gas-phase oxidative addition Rh(MeCp) + CH3OH → RhH(CH3O)(MeCp); ωB97M-V//ωB97X-D3(BJ) (remark: this method missed its lab check on transition metals' reaction enthalpies); 298 K reaction enthalpy -97.9 kJ mol⁻¹; ΔG of reaction at 100 °C and 1 bar -32.4 kJ mol⁻¹; ΔG of reaction at 200 °C and 1 bar -14.1 kJ mol⁻¹; ΔG of reaction at 300 °C and 1 bar 4.1 kJ mol⁻¹; ΔG of reaction at 400 °C and 1 bar 22.2 kJ mol⁻¹
gas-phase conversion of SiHCl₂OCH₃ to SiHCl(OCH₃)₂ via protonolysis by CH₃OH with release of HCl; ωB97M-V//ωB97X-D3(BJ); 298 K reaction enthalpy -17.8 kJ mol⁻¹; ΔG of reaction at 100 °C and 1 bar -12.8 kJ mol⁻¹; ΔG of reaction at 200 °C and 1 bar -11.0 kJ mol⁻¹; ΔG of reaction at 300 °C and 1 bar -9.2 kJ mol⁻¹; ΔG of reaction at 400 °C and 1 bar -7.4 kJ mol⁻¹
the gas-phase abstraction SiH(CH3)3 + F → Si(CH3)3 + HF; r2SCAN-D4//ωB97X-D3(BJ); 298 K reaction enthalpy -178.2 kJ mol⁻¹
gas-phase conversion of WO(NH₂)₂F₂ to WO(NH₂)₃F via protonolysis by NH₃ with release of HF; r2SCAN-D4//ωB97X-D3(BJ) (remark: the same calculation in ωB97M-V missed its lab check on transition metals' reaction enthalpies); 298 K reaction enthalpy 53.3 kJ mol⁻¹
the gas-phase oxidative addition Rh(EtCp) + SiH2Cl2 → RhH(SiHCl2)(EtCp); PBE0-D3(BJ)//ωB97X-D3(BJ) (remark: the same calculation in ωB97M-V missed its lab check on transition metals' reaction enthalpies; a species has a lower, rearranged form; an atom bridges the metal and another atom in the product); 298 K reaction enthalpy -226.3 kJ mol⁻¹
gas-phase oxidative addition CuCp + SiH2Cl2 → CuH(SiHCl2)Cp; PBE0-D3(BJ)//ωB97X-D3(BJ) (remark: the same calculation in ωB97M-V missed its lab check on transition metals' reaction enthalpies; a species has a lower, rearranged form; a species is a high-lying triplet, not what would really form); 298 K reaction enthalpy 126.9 kJ mol⁻¹
the gas-phase insertion InF3 + GeH2 → In(GeH2F)F2; r2SCAN-D4//ωB97X-D3(BJ); 298 K reaction enthalpy -257.6 kJ mol⁻¹
gas-phase ligand exchange Ru(acac)2(CO)2 + Al(CH3)3 → Ru(acac)(CH3)(CO)2 + Al(acac)(CH3)2, acac: acetylacetonate; r2SCAN-D4//ωB97X-D3(BJ) (remark: not checked against measurements); 298 K reaction enthalpy -140.4 kJ mol⁻¹
gas-phase oxidative addition of CH₃OH to CoCl₂ to form CoH(CH₃O)Cl₂; r2SCAN-D4//ωB97X-D3(BJ) (remark: the same calculation in ωB97M-V missed its lab check on transition metals' reaction enthalpies; a species has a lower, rearranged form; a species is a high-lying doublet, not what would really form); 298 K reaction enthalpy 108.8 kJ mol⁻¹
gas-phase conversion of GaClF₂ to GaCl₂F via protonolysis by HCl with release of HF; PW6B95-D3(BJ)//ωB97X-D3(BJ); 298 K reaction enthalpy -31.7 kJ mol⁻¹
SiH(CH₂CH₃)₂(CH₃) + Zn(C₂H₅)₂ → SiH(CH₂CH₃)₃ + Zn(C₂H₅)(CH₃) (gas-phase ligand exchange); CCSD(T)//ωB97X-D3(BJ) (remark: not checked against measurements); 298 K reaction enthalpy -8.2 kJ mol⁻¹
gas-phase abstraction Ni(Me-amd)2 + H → Ni(CH3NC(CH3)NCH2)(Me-amd) + H2, Me-amd: N,N'-dimethylacetamidinate; r2SCAN-D4//ωB97X-D3(BJ) (remark: the same calculation in ωB97M-V missed its lab check on transition metals' reaction enthalpies; spin-contaminated); 298 K reaction enthalpy -96.5 kJ mol⁻¹
SnCl₂ + GeH₄ → SnHCl + GeH₃Cl (gas-phase ligand exchange); CCSD(T)//ωB97X-D3(BJ) (remark: not checked against measurements); 298 K reaction enthalpy 85.5 kJ mol⁻¹
gas-phase abstraction reaction of B(CH₃)₃ with CF₃ to give B(CH₂)(CH₃)₂ and CHF₃; ωB97M-V//ωB97X-D3(BJ); 298 K reaction enthalpy -44.4 kJ mol⁻¹; ΔG of reaction at 100 °C and 1 bar -45.9 kJ mol⁻¹; ΔG of reaction at 200 °C and 1 bar -46.8 kJ mol⁻¹; ΔG of reaction at 300 °C and 1 bar -47.8 kJ mol⁻¹; ΔG of reaction at 400 °C and 1 bar -48.9 kJ mol⁻¹
gas-phase abstraction Ru(Me-amd)2(CO)2 + CH3 → Ru(CH3NC(CH3)NCH2)(Me-amd)(CO)2 + CH4, Me-amd: N,N'-dimethylacetamidinate; r2SCAN-D4//ωB97X-D3(BJ) (remark: the same calculation in ωB97M-V missed its lab check on transition metals' reaction enthalpies); 298 K reaction enthalpy -86.6 kJ mol⁻¹
RhCl(PF₃)₂ + SiH(CH₃)₃ → RhH(PF₃)₂ + SiCl(CH₃)₃ (gas-phase ligand exchange); r2SCAN-D4//ωB97X-D3(BJ) (remark: not checked against measurements); 298 K reaction enthalpy -8.7 kJ mol⁻¹